DFT results

HSE06 ΔSCF predicts that an N atom (bonded to 3 Si at 1.64 to 1.70 Å; 4.6 Å from the defect's centre; 3.7 Å into the amorphous Si3N4 from the interface at the N face (000-1) of Al0.25Ga0.75N) at an N vacancy (charge +1; 0.8 Å into the Al0.25Ga0.75N from the interface at the N face (000-1) of Al0.25Ga0.75N) in a stack of Al0.25Ga0.75N/Si3N4 heterostructure formed on the polar surfaces of Al0.25Ga0.75N (remark: atoms' shifts narrowly missed their lab check; one small model of the interface; includes this model's interface dipole) has a ΔBE(N 1s) vs. the interior average of defect-free Al0.25Ga0.75N of 0.01 eV.